At the DFT (r2SCAN) level, tetragonal Hf2TiVN4 in P4mm shows a calculated band gap of 0.00 eV.
At the DFT (r2SCAN) level, ZrTi7N4 in Amm2 (-1% uniaxial strain along [001]) shows a calculated band gap of 0.00 eV.
According to DFT (PBEsol), tetragonal Cs2PbCdCl6 in P4/mmm (+1% (001) biaxial strain) has a calculated band gap of 1.16 eV.
According to DFT (LDA), Sc3In2GaN6 in C2/m has a volume of 11.2 Å³/atom.